Computed values

Crystal, Case, Theory, Remark, Net s spin on the atom (in its PAW sphere) [electrons], Net p spin on the atom (in its PAW sphere) [electrons], Net d spin on the atom (in its PAW sphere) [electrons]
amorphous InGaZnO4 (cooled at 270 K/ps), "In atom (neighbours O at 2.13, 2.15, 2.16, 2.18, 2.19 and 2.50 Å; nearest metal Zn at 2.98 Å; 4.76 Å from the defect) at an O vacancy (charge +1; the missing O was bonded to 1 In and 2 Zn; nearest metals Zn at 1.7 Å, In at 1.9 Å, Zn at 2.3 Å, In at 3.3 Å and Zn at 3.3 Å)", LAK on r2SCAN geometries, a learned potential made the glass; it may ionize in a larger cell; this form is never the stable one in HSE06, 0.004, 0.002, 0.001